DFT results

Co10Ge3O16 (No. 166), at 600 K / r2SCAN+U / frequency at which the normalised accumulated lattice thermal conductivity for 100 nm crystallites reaches 50%: 89 1/cm / frequency at which the normalised accumulated lattice thermal conductivity for 100 nm crystallites reaches 90%: 190 1/cm
Bi2In2Se5 (No. 164) / r2SCAN + spin-orbit coupling (remark: The undoped crystal's own electrons and holes change the coefficient by 10 μV/K or more up to 10²⁰ per cm³ at 300 K, up to 10²¹ at 600 K and up to 10²¹ at 900 K, and the second set's often at heavier doping and lower temperature too. Those values, of which some even have their sign reversed, hang on the overlap, and on giving electrons and holes the same relaxation time. r2SCAN can close a real gap. HSE06 gives these bands no gap) / carrier concentration n = p in the undoped material at 300 K: 3.4e+20 per cm³ / carrier concentration n = p in the undoped material at 600 K: 4.2e+20 per cm³ / carrier concentration n = p in the undoped material at 900 K: 5.7e+20 per cm³